rev-vdW-DF2 run on the reaction MoO2Br2* + SiH3* → MoO2Br* + SiH3Br* on Mo(110) (remark: this method puts whole depositions too far uphill) finished: ΔE of reaction with adsorbates at infinite separation = 1.00 eV
rev-vdW-DF2 run on cleavage of adsorbed OH into coadsorbed H and O on an Ru(0001) surface with a preexisting O coverage of 11.8 nm⁻², cell cross-section 1.02 nm^2 (remark: not checked against measurements) finished: ΔE of reaction with adsorbates at infinite separation = 0.39 eV